Computed values

wurtzite aluminium nitride in #186, Os_Al center, charge -2, spin 3/2, about C3v symmetry, nucleus: Al with 4 N at 1.82 to 1.93 Å, 2.84 Å from the atom with the most spin, mean of 3 alike by HSE06 (remark: the isotropic part lacks core polarization) => isotropic component of the aluminum-27 hyperfine interaction 3.62 MHz, ²⁷Al anisotropic hyperfine constant b (A∥ = a + 2b) 0.66 MHz
α-aluminum(III) oxide, Re_Al center, charge +1, spin 3/2, about C3 symmetry, nucleus: Al with 6 O at 1.84 to 1.99 Å, 3.56 Å from the atom with the most spin, mean of 3 alike by PBEsol on HSE06 geometries (remark: the isotropic part lacks core polarization) => isotropic component of the aluminum-27 hyperfine interaction 6.02 MHz, ²⁷Al anisotropic hyperfine constant b (A∥ = a + 2b) 0.80 MHz